DFT results

| formula | space group | theory | remark | ΔE_mix vs. Pm GeSi2N4 and Pm PbSi2N4 [meV atom⁻¹] |
|---|---|---|---|---|
| PbGeSi4N8 | Pm | r2SCAN+rVV10 | doubtful: it includes the strain energy of another functional's geometry | 44.31 |